| Formula | Symmetry | System | Theory | Result |
|---|---|---|---|---|
| MoP2 | Cmc2_1 | Cr_{Mo}, substituted fraction x = 1/12 | HSE06 | density of states N(E) averaged over approximately E_F ± 0.4 eV 0.121 states/eV per atom |
| GeHfO3 | R3m | - | r2SCAN | E_form -2.65 eV/atom |